| formula | space group | case | method | remark | result |
|---|---|---|---|---|---|
| unpassivated θ-TaN(0001), Ta-terminated | - | ordered monolayer of the thiol C4H10S (R-SH → RS* + ½ H2, R = butyl), molecules packed at 5.38 per nm², 2 to a cell | r²SCAN+rVV10 on rev-vdW-DF2 geometries | this kind of calculation missed its lab check; such changes were mostly too negative | change in work function on coating -2.75 eV |
| polar orthorhombic (Pca21) Hf0.5Zr0.5O2 with Si on 3.12% of the cation sites and uncompensated vacancies on 3.12% of the O sites | - | stress-free, one quasi-random Zr16Hf15SiO62 cell, uniform polarization reversal with the polar and spacer layers swapping roles | DFT (PBEsol) | not checked against measurements | energy of the reversed state relative to the start, with the dopants left in place 18.6 meV per formula unit; spontaneous polarization (half the charge switched along c) 53.2 μC/cm² |
| Ta | Im-3m | Br migration by the interstitial mechanism, at the highest saddle for diffusion in three dimensions, Br next to 8 Ta | DFT (r2SCAN) | - | Bader charge of Br -1.06 e; Bader volume of Br 17.6 Å³ |
| reactant complex of the gas-phase reaction Hf(MeCp)2(CH3)2 + Si(OH)(CH3)(OSiH3)2 → Hf(OSi(CH3)(OSiH3)2)(MeCp)2(CH3) + CH4 | - | singlet; second reactant: a molecular model of a silanol beside a methyl; surface modeled: a low-k organosilicate | PBE0-D3(BJ)//ωB97X-D3(BJ) | not checked against measurements | enthalpy at 298 K relative to the separated reactants -29.1 kJ/mol |